First-principles data

triclinic B₇CsF₁₁N₇SiSn₃ in P1, no. 1 | HSEsol | net moment 0.00 μB per atom
orthorhombic GeSbSe in Pnna, no. 52 | HSE06+D3 | energy of formation -0.12 eV per atom
tetragonal ordered Ga₀.₅Al₀.₅Sb in P4̄m2, no. 115 | DD-RSH-CAM with spin-orbit coupling | calculated excess of the least direct gap over the band gap by DD-RSH-CAM 0.05 eV
tetragonal AuGa₂Ge₇Ir₈Ta₉ in I4̄m2, no. 119 | DFT (r2SCAN) | Debye mean of the sound speeds 2.73 km/s | highest sound speed in any direction 5.02 km/s | lowest sound speed in any direction 2.07 km/s | acoustic impedance of a polycrystal 66.0 MRayl | least lattice thermal conductivity at 300 K by Cahill's model 0.72 W/(m K)
cubic H₆K₂Pd in Fm3̄m, no. 225 | r2SCAN+rVV10 | shear modulus 10 GPa | Young's modulus 26 GPa
AgGa2AsS2 in P63mc | DFT (r2SCAN) | net moment 0.00 μB per atom
Ba3CaCe4P8 in R-3m | DFT (r2SCAN) | density 4.66 g/cm³ | energy above competing phases 61 meV/atom | cohesive energy 4.65 eV/atom
monoclinic Al₃MgSb₃Te₃Zn₂ in P2₁, no. 4 | G0W0 from r2SCAN | calculated excess of the least direct gap over the band gap by G0W0, before the exciton 0.00 eV
rhombohedral Ca₆N₁₄Ta₇ in R3̄, no. 148 | DFT (PBEsol) | density 8.63 g/cm³ | states at Fermi level 0.27 per eV per atom
rhombohedral In₃Li₃Pt₄SnTi₄ in R3m, no. 160 | r2SCAN+rVV10 | shear modulus 66 GPa | Young's modulus 172 GPa
triclinic As₂Ca₃O₆ (010) surface in P1̄, no. 2 | DFT (r2SCAN) | surface energy 0.38 J/m²
monoclinic As₆Be₂Sn in C2/m, no. 12 | DFT (r2SCAN) | net moment 0.00 μB per atom